Calculated properties

Compound; Space group; Case; Functional; Result
orthorhombic MgIrSb; Pnma; 193Ir Mössbauer parameters; DFT-r2SCAN; "quadrupole splitting (Ir) 2.83 mm/s; field gradient Vzz (Ir) 17.7 ×10²¹ V/m²; field gradient's asymmetry (Ir) 0.48"
orthorhombic CaAuGa; Pnma; 197Au Mössbauer parameters; DFT-r2SCAN; "quadrupole splitting (Au) 2.11 mm/s; field gradient Vzz (Au) 19.3 ×10²¹ V/m²; field gradient's asymmetry (Au) 0.43"
Rh4AuIn5; P4/mmm; 197Au Mössbauer spectrum; DFT-r2SCAN; "quadrupole splitting (Au) 0.72 mm/s; field gradient Vzz (Au) 6.78 ×10²¹ V/m²; field gradient's asymmetry (Au) 0.00"
Pd2AuZn6; P-62m; 197Au Mössbauer spectrum; DFT-r2SCAN; "quadrupole splitting (Au) -0.32 mm/s; field gradient Vzz (Au) -3.03 ×10²¹ V/m²; field gradient's asymmetry (Au) 0.00"
tetragonal Y2Ni3IrAs4; P-4m2; 193Ir Mössbauer parameters; DFT-r2SCAN; "quadrupole splitting (Ir) -1.71 mm/s; field gradient Vzz (Ir) -11.1 ×10²¹ V/m²; field gradient's asymmetry (Ir) 0.00"
tetragonal BaMgIrZn2; P4/mmm; 193Ir Mössbauer parameters; DFT-r2SCAN; "quadrupole splitting (Ir) 2.03 mm/s; field gradient Vzz (Ir) 13.2 ×10²¹ V/m²; field gradient's asymmetry (Ir) 0.00"
Mg3Ni2AuIn3; P-62m; 197Au Mössbauer spectrum; DFT-r2SCAN; "quadrupole splitting (Au) 1.85 mm/s; field gradient Vzz (Au) 17.5 ×10²¹ V/m²; field gradient's asymmetry (Au) 0.00"
hexagonal LaIr3Sn2; P6/mmm; 193Ir Mössbauer parameters; DFT-r2SCAN; "quadrupole splitting (Ir) 1.33 mm/s; field gradient Vzz (Ir) 8.15 ×10²¹ V/m²; field gradient's asymmetry (Ir) 0.61"
Ba2Ir2Sn2N; C2/m; 193Ir Mössbauer spectrum; DFT-r2SCAN; "quadrupole splitting (Ir) 1.40 mm/s; field gradient Vzz (Ir) 7.85 ×10²¹ V/m²; field gradient's asymmetry (Ir) 1"
tetragonal La6AuGa; I4/mmm; 197Au Mössbauer parameters; DFT-r2SCAN; "quadrupole splitting (Au) -0.65 mm/s; field gradient Vzz (Au) -6.09 ×10²¹ V/m²; field gradient's asymmetry (Au) 0.00"
tetragonal Pd2AuZn5; I4/mmm; 197Au Mössbauer parameters; DFT-r2SCAN; "quadrupole splitting (Au) 0.16 mm/s; field gradient Vzz (Au) 1.55 ×10²¹ V/m²; field gradient's asymmetry (Au) 0.00"
rhombohedral Au2SiSb; R-3m; 197Au Mössbauer parameters; DFT-r2SCAN; "quadrupole splitting (Au) 0.05 mm/s; field gradient Vzz (Au) 0.52 ×10²¹ V/m²; field gradient's asymmetry (Au) 0.00"
ZrTi2Au; Ama2; 197Au Mössbauer spectrum; DFT-r2SCAN; "quadrupole splitting (Au) 0.16 mm/s; field gradient Vzz (Au) 1.46 ×10²¹ V/m²; field gradient's asymmetry (Au) 0.50"
rhombohedral Hf2VIr3; R-3m; 193Ir Mössbauer parameters; DFT-r2SCAN; "quadrupole splitting (Ir) -3.14 mm/s; field gradient Vzz (Ir) -19.8 ×10²¹ V/m²; field gradient's asymmetry (Ir) 0.42"
orthorhombic CaAuIn; Pnma; 197Au Mössbauer parameters; DFT-r2SCAN; "quadrupole splitting (Au) 2.36 mm/s; field gradient Vzz (Au) 22.2 ×10²¹ V/m²; field gradient's asymmetry (Au) 0.13"
monoclinic Ba8NiAu2; C2/m; 197Au Mössbauer parameters; DFT-r2SCAN; "quadrupole splitting (Au) -0.83 mm/s; field gradient Vzz (Au) -7.74 ×10²¹ V/m²; field gradient's asymmetry (Au) 0.31"
rhombohedral RbIrTe2; R-3m; 193Ir Mössbauer parameters; r²SCAN+rVV10; "quadrupole splitting (Ir) 1.58 mm/s; field gradient Vzz (Ir) 10.2 ×10²¹ V/m²; field gradient's asymmetry (Ir) 0.00"
AgAu2; Immm; 197Au Mössbauer spectrum; DFT-r2SCAN; "quadrupole splitting (Au) -0.28 mm/s; field gradient Vzz (Au) -2.53 ×10²¹ V/m²; field gradient's asymmetry (Au) 0.57"
tetragonal Mn2Pd9Au; P4/mmm; 197Au Mössbauer parameters; DFT-r2SCAN; "quadrupole splitting (Au) 0.18 mm/s; field gradient Vzz (Au) 1.73 ×10²¹ V/m²; field gradient's asymmetry (Au) 0.00"
MgTiIrPt; I-4m2; 193Ir Mössbauer spectrum; DFT-r2SCAN; "quadrupole splitting (Ir) 1.34 mm/s; field gradient Vzz (Ir) 8.70 ×10²¹ V/m²; field gradient's asymmetry (Ir) 0.00"
orthorhombic Y5Ni2Au2; Cmce; 197Au Mössbauer parameters; DFT-r2SCAN; "quadrupole splitting (Au) -2.87 mm/s; field gradient Vzz (Au) -26.8 ×10²¹ V/m²; field gradient's asymmetry (Au) 0.25"
C16H18AuCl2NO2; P-1; 197Au Mössbauer spectrum; r²SCAN+rVV10; "quadrupole splitting (Au) 4.43 mm/s; field gradient Vzz (Au) 40.7 ×10²¹ V/m²; field gradient's asymmetry (Au) 0.40"
MoCr4Ir; F-43m; 193Ir Mössbauer spectrum; DFT-r2SCAN; "quadrupole splitting (Ir) -0.02 mm/s; field gradient Vzz (Ir) -0.101 ×10²¹ V/m²; field gradient's asymmetry (Ir) 0.00"
rhombohedral CoNi2AuAl4; R-3m; 197Au Mössbauer parameters; DFT-r2SCAN; "quadrupole splitting (Au) 0.36 mm/s; field gradient Vzz (Au) 3.42 ×10²¹ V/m²; field gradient's asymmetry (Au) 0.00"